DFT results

| Crystal | Space group | Theory | Calculated band gap [eV] |
|---|---|---|---|
| Sr2CoWO6 | P-1 | HSE06 | 3.19 |
| CeNiBi2 | P4/nmm | r2SCAN+rVV10 | 0.00 |
| LiV3O6(TeO3)2 | P-1 | HSE06 | 3.11 |
| NaYCoWO6 | P2_1 | HSE06 | 3.70 |
| Li3Pa2US6 | C2/m | HSE06 | 0.00 |
| CuTi6N4 | Cmcm | HSE06 | 0.00 |
| Rb2Ag4S3 | C2/m | HSE06 | 0.94 |
| MnGaIrO6 | C2/c | HSE06 | 1.12 |
| Rb2Cu2CrTe4 | C2/m | HSE06 | 0.00 |
| V4SiTe8 | F-43m | r2SCAN+rVV10 | 0.00 |
| AcHg2Al2 | P4/nmm | r2SCAN | 0.00 |
| LiSr2BiO | P4/mmm | HSE06 | 0.48 |
| LiAuBr4 | P2_1/c | HSE06 | 1.83 |
| LaCuGe | P6_3/mmc | HSE06 | 0.00 |
| Rb3Sc2US6 | C2/m | HSE06 | 0.65 |
| Zr2Pd2Sn | P4/mbm | r2SCAN | 0.00 |
| La2SnF8 | C2/m | HSE06 | 5.60 |
| KTlSn2Br6 | R3 | HSE06 | 3.23 |
| WNi6Pt2 | P-1 | r2SCAN | 0.00 |
| Rb4Hf5O12 | P-3m1 | HSE06 | 5.22 |
| PaPdSi | P3m1 | r2SCAN | 0.00 |
| LiAgCaBr4 | Imma | HSE06 | 4.30 |
| alpha-ZrNI | - | GW (G₀W₀@r2SCAN) | 2.79 |
| TlMnPaO6 | P312 | HSE06 | 3.33 |